Q: What does r²SCAN give for PdAuZn4 (C2/m)?
A: The ħω_p (intraband, unscreened) is 7.71 eV, the unscreened plasma energy (minimum over polarisation directions) is 6.86 eV, the lowest bulk plasmon energy is 12.88 eV, the −ε′/ε″ (633 nm) is 1.4, the solar absorptance of an opaque sample is 21 % and the luminous transmittance of a 10 nm thick film is 32 %.

Q: What does r²SCAN give for ScAuZnGa (No. 216)?
A: The ħω_p (intraband, unscreened) is 5.92 eV, the lowest bulk plasmon energy is 13.52 eV, the −ε′/ε″ (633 nm) is 0.51, the solar absorptance of an opaque sample is 36 %, the luminous transmittance of a 10 nm thick film is 23 % and the mean ε2 over 800–2500 nm (interband only, no Drude term) is 30.

Q: What does r²SCAN give for Tm4Ir7Ge6 (No. 229)?
A: The ħω_p (intraband, unscreened) is 2.62 eV, the lowest bulk plasmon energy is 17.83 eV, the solar absorptance of an opaque sample is 54 %, the luminous transmittance of a 10 nm thick film is 20 % and the mean ε2 over 800–2500 nm (interband only, no Drude term) is 11.

Q: What does r²SCAN give for SrCuAlGe2 (No. 119)?
A: The ħω_p (intraband, unscreened) is 3.44 eV, the unscreened plasma energy (minimum over polarisation directions) is 3.12 eV, the lowest bulk plasmon energy is 14.38 eV, the solar absorptance of an opaque sample is 50 %, the luminous transmittance of a 10 nm thick film is 24 % and the width of the hyperbolic frequency range is 0.00 eV.